DFT results

[HSE06 (partly with r²SCAN force constants) + T-matrix and Boltzmann transport] wurtzite AlN (P63mc), interstitial Fe, charge +2, no free-carrier scattering, 1e20 defects/cm³ (remark: the same calculation in r2SCAN missed its lab check on dopants that give free carriers; the defect's scattering is probably a little low): in-plane (⊥ c) lattice thermal conductivity at 300 K = 174 W/(m·K), κ_ph(300 K) along c = 161 W/(m·K)
[PBEsol (partly with r²SCAN force constants) + T-matrix and Boltzmann transport] β-Si3N4, B_N, 1 × 10²⁰ cm⁻³ neutral defects at N sites (Wyckoff 2c, threefold axis), with B relaxing away from the lattice site (remark: the same calculation in r2SCAN missed its lab check; this method makes the pure crystal's conductivity far too high): in-plane (⊥ c) lattice thermal conductivity at 300 K = 79.9 W/(m·K), κ_ph(300 K) along c = 162 W/(m·K)
[r²SCAN + T-matrix and Boltzmann transport] wurtzite GaN, Na_Ga, charge state -2, free-carrier scattering neglected, defect concentration 1 × 10²⁰ cm⁻³, directionally averaged (remark: this method missed its lab check on dopants that give free carriers; the defect's scattering is probably a little low): lattice thermal conductivity κ_L at 300 K including only the force-constant perturbation of the defect = 115 W/(m·K)
[HSE06 (partly with r²SCAN force constants) + T-matrix and Boltzmann transport] β-Ga2O3 (C2/m), P_Ga, tetrahedral Ga site, +2 charge state, free-carrier scattering neglected, directionally averaged (remark: the same calculation in r2SCAN missed its lab check on dopants that give free carriers; the defect's scattering is probably a little low): lattice thermal conductivity (LTC) with 1 × 10^17 defects/cm^3 at T = 300 K = 16.2 W/(m·K), 300 K lattice thermal conductivity at a defect density of 1E18 cm-3 = 16.2 W/(m·K), 300 K lattice thermal conductivity at a defect density of 1E19 cm-3 = 15.9 W/(m·K), lattice thermal conductivity at 300 K for a defect concentration of 1 × 10²⁰ cm⁻³ = 13.6 W/(m·K), lattice thermal conductivity κ_L (300 K, 1e21 defects/cm³) = 8.00 W/(m·K)
[PBEsol (partly with r²SCAN force constants) + T-matrix and Boltzmann transport] 4H-SiC, Ca_Si, polytype 4H, cubic (k) Si site, charge state -2, direction-averaged, carrier scattering of phonons omitted (remark: the same calculation in r2SCAN missed its lab check on dopants that give free carriers; the defect's scattering is probably a little low; rough, as it's largely extrapolated to long waves; from a small supercell, whose images affect the defect strongly): lattice thermal conductivity κ_L (300 K, 1e21 defects/cm³) = 67.8 W/(m·K)
[HSE06 (partly with r²SCAN force constants) + T-matrix and Boltzmann transport] wurtzite ZnO (P63mc), As on Zn's site, charge +1, no free-carrier scattering, 1e20 defects/cm³, averaged over directions (remark: the same calculation in r2SCAN missed its lab check on dopants that give free carriers): phonon thermal conductivity at 300 K with the defect's mass mismatch but unchanged force constants = 53.8 W/(m·K)
[PBEsol (partly with r²SCAN force constants) + T-matrix and Boltzmann transport] α-Al2O3 (R-3c), Gd_Al, direction-averaged value for charge-neutral defects (remark: the same calculation in r2SCAN missed its lab check; may not be converged in the phonon mesh): lattice thermal conductivity (LTC) with 1 × 10^17 defects/cm^3 at T = 300 K = 36.4 W/(m·K), 300 K lattice thermal conductivity at a defect density of 1E18 cm-3 = 36.0 W/(m·K), 300 K lattice thermal conductivity at a defect density of 1E19 cm-3 = 33.4 W/(m·K), lattice thermal conductivity at 300 K for a defect concentration of 1 × 10²⁰ cm⁻³ = 23.6 W/(m·K), lattice thermal conductivity κ_L (300 K, 1e21 defects/cm³) = 9.63 W/(m·K)
[r²SCAN + T-matrix and Boltzmann transport] rhombohedral ZnInGaO4 (R3m), B_In, host modeled as ordered, neutral charge state, relaxed off-site geometry similar to B_i + neighboring vacancy, directional avg. (remark: this method missed its lab check; the real, disordered material conducts heat much less well): lattice thermal conductivity (LTC) with 1 × 10^17 defects/cm^3 at T = 300 K = 24.7 W/(m·K), 300 K lattice thermal conductivity at a defect density of 1E18 cm-3 = 24.6 W/(m·K), 300 K lattice thermal conductivity at a defect density of 1E19 cm-3 = 23.4 W/(m·K), lattice thermal conductivity at 300 K for a defect concentration of 1 × 10²⁰ cm⁻³ = 17.3 W/(m·K), lattice thermal conductivity κ_L (300 K, 1e21 defects/cm³) = 8.11 W/(m·K)
[HSE06 (partly with r²SCAN force constants) + T-matrix and Boltzmann transport] rocksalt MgO, Mn_Mg, defect charge +2, spin moment 3 μ_B, concentration 1·10²⁰ cm⁻³, neglecting scattering by free electrons and holes (remark: the same calculation in r2SCAN missed its lab check on dopants that give free carriers; the defect's scattering is probably a little low; leaves out scattering by the defect's spin or reorientation): lattice thermal conductivity κ_L at 300 K including only the force-constant perturbation of the defect = 46.7 W/(m·K)
[HSE06 (partly with r²SCAN force constants) + T-matrix and Boltzmann transport] ZB GaAs, Ba_Ga, charge state -1, off-center Ba, free-carrier scattering neglected (remark: the same calculation in r2SCAN missed its lab check on dopants that give free carriers; the defect's scattering is probably a little low; from a small supercell, whose images affect the defect strongly; rough, as an atom is too loosely held to be harmonic): lattice thermal conductivity (LTC) with 1 × 10^17 defects/cm^3 at T = 300 K = 45.9 W/(m·K), 300 K lattice thermal conductivity at a defect density of 1E18 cm-3 = 43.7 W/(m·K), 300 K lattice thermal conductivity at a defect density of 1E19 cm-3 = 33.4 W/(m·K), lattice thermal conductivity at 300 K for a defect concentration of 1 × 10²⁰ cm⁻³ = 15.0 W/(m·K), lattice thermal conductivity κ_L (300 K, 1e21 defects/cm³) = 4.22 W/(m·K)
[r²SCAN + T-matrix and Boltzmann transport] cubic diamond (C), Si_C, neutral defects at 1e20 cm⁻³ (remark: this method missed its lab check): phonon thermal conductivity at 300 K with the defect's mass mismatch but unchanged force constants = 1050 W/(m·K), lattice thermal conductivity κ_L at 300 K including only the force-constant perturbation of the defect = 1260 W/(m·K)
[r²SCAN + T-matrix and Boltzmann transport] zinc-blende AlP (F-43m), Sb on P's site, neutral, 1e20 defects/cm³ (remark: this method missed its lab check): phonon thermal conductivity at 300 K with the defect's mass mismatch but unchanged force constants = 47.0 W/(m·K), lattice thermal conductivity κ_L at 300 K including only the force-constant perturbation of the defect = 87.4 W/(m·K)
[PBEsol (partly with r²SCAN force constants) + T-matrix and Boltzmann transport] zincblende InP, Cu_In, defect charge -2, concentration 1e20 cm⁻³, carrier-phonon scattering not included (remark: the same calculation in r2SCAN missed its lab check on dopants that give free carriers; the change in the bonds probably reaches beyond the atoms calculated): phonon thermal conductivity at 300 K with the defect's mass mismatch but unchanged force constants = 36.3 W/(m·K)
[r²SCAN + T-matrix and Boltzmann transport] diamond cubic Si (Fd-3m), interstitial As, charge +1, no free-carrier scattering (remark: this method missed its lab check on dopants that give free carriers; rough, as it's largely extrapolated to long waves): lattice thermal conductivity κ_L (300 K, 1e21 defects/cm³) = 18.8 W/(m·K)
[PBEsol (partly with r²SCAN force constants) + T-matrix and Boltzmann transport] cubic AlAs, Li_Al, defect charge -2, concentration 1e20 cm⁻³, carrier-phonon scattering not included (remark: the same calculation in r2SCAN missed its lab check on dopants that give free carriers; the defect's scattering is probably a little low; the change in the bonds probably reaches beyond the atoms calculated): lattice thermal conductivity κ_L at 300 K for a boundary mean free path of 20 nm = 5.80 W/(m·K), lattice thermal conductivity κ_L at 300 K for a boundary mean free path of 100 nm = 11.2 W/(m·K), lattice thermal conductivity κ_L at 300 K for a boundary mean free path of 1000 nm = 20.1 W/(m·K)
[r²SCAN + T-matrix and Boltzmann transport] zincblende GeSi (F-43m), P_i, ordered structure, +1 charge state, electron-phonon scattering neglected (remark: this method missed its lab check on dopants that give free carriers; the real, disordered material conducts heat much less well; rough, as an atom is too loosely held to be harmonic): lattice thermal conductivity (LTC) with 1 × 10^17 defects/cm^3 at T = 300 K = 127 W/(m·K), 300 K lattice thermal conductivity at a defect density of 1E18 cm-3 = 124 W/(m·K), 300 K lattice thermal conductivity at a defect density of 1E19 cm-3 = 102 W/(m·K), lattice thermal conductivity at 300 K for a defect concentration of 1 × 10²⁰ cm⁻³ = 52.1 W/(m·K), lattice thermal conductivity κ_L (300 K, 1e21 defects/cm³) = 22.6 W/(m·K)
[r²SCAN + T-matrix and Boltzmann transport] cubic AlSb, Sn_Al, defect charge +1, concentration 1e20 cm⁻³, carrier-phonon scattering not included (remark: this method missed its lab check on dopants that give free carriers; the defect's scattering is probably a little low): lattice thermal conductivity κ_L at 300 K including only the force-constant perturbation of the defect = 51.6 W/(m·K)